{"compound": "CsRbAuBr", "space_group": "R3m, #160", "method": "r²SCAN+rVV10", "gold electric field gradient (Vzz) [×10²¹ V/m²]": 0.52, "asymmetry parameter η of the Au EFG tensor": 0.00, "absolute value of the nuclear quadrupole coupling constant of gold [MHz]": 6.92, "highest Au NQR frequency [MHz]": 3.46}
{"compound": "LiTlHgTe₂", "space_group": "C2/m, #12", "method": "r²SCAN+rVV10", "mercury electric field gradient (Vzz) [×10²¹ V/m²]": 42.6, "asymmetry parameter η of the Hg EFG tensor": 0.23, "absolute value of the nuclear quadrupole coupling constant of mercury [MHz]": 399, "highest Hg NQR frequency [MHz]": 201}
{"compound": "ScAg2Au", "space_group": "Pmmn", "method": "DFT (r2SCAN)", "gold electric field gradient (Vzz) [×10²¹ V/m²]": -13.9, "asymmetry parameter η of the Au EFG tensor": 0.28, "absolute value of the nuclear quadrupole coupling constant of gold [MHz]": 183, "highest Au NQR frequency [MHz]": 92.9}
{"compound": "La₃Sc₂Zn₃", "space_group": "Immm, #71", "method": "DFT (r2SCAN)", "scandium electric field gradient (Vzz) [×10²¹ V/m²]": -1.10, "asymmetry parameter η of the Sc EFG tensor": 0.19, "absolute value of the nuclear quadrupole coupling constant of scandium [MHz]": 5.84, "highest Sc NQR frequency [MHz]": 1.25}
{"compound": "La2AuO2", "space_group": "I4/mmm", "method": "DFT (r2SCAN)", "gold electric field gradient (Vzz) [×10²¹ V/m²]": 33.5, "asymmetry parameter η of the Au EFG tensor": 0.00}
{"compound": "LaPtGe₃", "space_group": "P2/m, #10", "method": "DFT (r2SCAN)", "platinum electric field gradient (Vzz) [×10²¹ V/m²]": -11.6, "asymmetry parameter η of the Pt EFG tensor": 0.05}
{"compound": "La₂PdPt", "space_group": "R-3m, #166", "method": "DFT (r2SCAN)", "platinum electric field gradient (Vzz) [×10²¹ V/m²]": 1.69, "asymmetry parameter η of the Pt EFG tensor": 0.00}
{"compound": "Ba₃NiRuIrO₉", "space_group": "P-3m1, #164", "method": "r²SCAN+U", "iridium electric field gradient (Vzz) [×10²¹ V/m²]": 8.78, "asymmetry parameter η of the Ir EFG tensor": 0.00}
{"compound": "Ba₂RhAuGa", "space_group": "P4/nmm, #129", "method": "DFT (r2SCAN)", "gold electric field gradient (Vzz) [×10²¹ V/m²]": -2.24, "asymmetry parameter η of the Au EFG tensor": 0.00, "absolute value of the nuclear quadrupole coupling constant of gold [MHz]": 29.6, "highest Au NQR frequency [MHz]": 14.8}
{"compound": "LiNiIrF₆", "space_group": "P4₂nm, #102", "method": "r²SCAN+U", "iridium electric field gradient (Vzz) [×10²¹ V/m²]": 6.56, "asymmetry parameter η of the Ir EFG tensor": 0.56, "absolute value of the nuclear quadrupole coupling constant of iridium [MHz]": 129, "highest Ir NQR frequency [MHz]": 68.0}
{"compound": "La₄Ir", "space_group": "I4₁/amd, #141", "method": "DFT (r2SCAN)", "lanthanum electric field gradient (Vzz) [×10²¹ V/m²]": 6.70, "asymmetry parameter η of the La EFG tensor": 0.79, "highest La NQR frequency [MHz]": 6.68, "iridium electric field gradient (Vzz) [×10²¹ V/m²]": -54.5, "asymmetry parameter η of the Ir EFG tensor": 0.00}
{"compound": "LaPdPtIn", "space_group": "P-3m1, #164", "method": "DFT (r2SCAN)", "platinum electric field gradient (Vzz) [×10²¹ V/m²]": 6.01, "asymmetry parameter η of the Pt EFG tensor": 0.00}
{"compound": "Ag5AuSe3", "space_group": "P-1", "method": "DFT (r2SCAN)", "gold electric field gradient (Vzz) [×10²¹ V/m²]": 24.6, "asymmetry parameter η of the Au EFG tensor": 0.48, "absolute value of the nuclear quadrupole coupling constant of gold [MHz]": 325, "highest Au NQR frequency [MHz]": 169}
{"compound": "HgIn₄I₂Br₂", "space_group": "C2/m, #12", "method": "r²SCAN+rVV10", "mercury electric field gradient (Vzz) [×10²¹ V/m²]": 15.4, "asymmetry parameter η of the Hg EFG tensor": 0.87, "absolute value of the nuclear quadrupole coupling constant of mercury [MHz]": 144, "highest Hg NQR frequency [MHz]": 80.6}
{"compound": "La₃AuGeS₇", "space_group": "P6₃, #173", "method": "DFT (r2SCAN)", "gold electric field gradient (Vzz) [×10²¹ V/m²]": 36.4, "asymmetry parameter η of the Au EFG tensor": 0.00}
{"compound": "MgNiIrSn", "space_group": "I-4m2, #119", "method": "DFT (r2SCAN)", "iridium electric field gradient (Vzz) [×10²¹ V/m²]": 6.86, "asymmetry parameter η of the Ir EFG tensor": 0.00, "absolute value of the nuclear quadrupole coupling constant of iridium [MHz]": 135, "highest Ir NQR frequency [MHz]": 67.6}